Simulation summary

With PET-MAD-S 1.6 (machine-learned potential), we obtain for CsLiZnS2 (space group I-4m2) a bulk modulus of 31 GPa.

Calculations on Co6PtPd (space group Fm-3m) with PET-OMat-S (machine-learned potential) yield a bulk modulus of 156 GPa.

With HSE06 hybrid DFT, we obtain for Zr4PtIn3 (space group P4/mmm) a bulk modulus of 112 GPa.

Calculations on Hg6TeS5 (space group P31m) with DFT-LDA yield a bulk modulus of 66 GPa.

Calculations on Ta5Cr2 (space group C2/m) with DFT (PBEsol) yield a bulk modulus of 220 GPa.

Calculations on Mn7Cr (space group I4/mmm) with MACE-MPA-0 (machine-learned potential) yield a bulk modulus of 87 GPa.

Calculations on CaYCo2Si (space group Imm2) with r2SCAN meta-GGA yield a bulk modulus of 80 GPa.

With EAM (force field), we obtain for CoPd4Ni2Au (space group P4mm) a bulk modulus of 170 GPa.

With SevenNet-l3i5 (machine-learned potential), we obtain for Mg2HgZn2Se5 (space group R3m) a bulk modulus of 47 GPa.

Calculations on Mg4La4BiSb3O2 (space group Amm2) with DFT (PBEsol) yield a bulk modulus of 70 GPa.

With DFT (PBEsol), we obtain for MnFe8Ru3Pd4 (space group P4mm) (remark: doubtful) a bulk modulus of 193 GPa.

Calculations on Ti2RuRh5 (space group I4/mmm) with PET-OMAD-S (machine-learned potential) yield a bulk modulus of 238 GPa.

With DFT (PBEsol), we obtain for Pu3Ge (space group P4mm) a bulk modulus of 68 GPa.

Calculations on SrMg3PbN4 (space group Cm) with DFT (PBEsol) yield a bulk modulus of 91 GPa.

With DFT-LDA, we obtain for In2PAs (space group P-4m2) a bulk modulus of 66 GPa.

With PET-OMat-S (machine-learned potential), we obtain for Ag2CoNiAl4 (space group P4mm) a bulk modulus of 113 GPa.

With r2SCAN meta-GGA, we obtain for Ca4SbS2Cl (space group I4/mmm) a bulk modulus of 46 GPa.

Calculations on Fe2Mn (space group Cmcm) with MEAM (force field) yield a bulk modulus of 152 GPa.

Calculations on Sr2LiAuIn4 (space group Amm2) with MACE-MPA-0 (machine-learned potential) yield a bulk modulus of 33 GPa.

With r2SCAN meta-GGA, we obtain for NaLiTa2S4 (space group P-3m1) a bulk modulus of 90 GPa.

Calculations on HfZrTi2Si8 (space group Pm) with SevenNet-l3i5 (machine-learned potential) yield a bulk modulus of 132 GPa.

With MACE-MPA-0 (machine-learned potential), we obtain for Pt4Ag3Sn (space group I4/mmm) a bulk modulus of 140 GPa.

With SevenNet-l3i5 (machine-learned potential), we obtain for Ir3Pb7 (space group Im-3m) a bulk modulus of 76 GPa.

Calculations on TiPtSn (space group P63/mmc) with PET-MAD-S 1.6 (machine-learned potential) yield a bulk modulus of 152 GPa.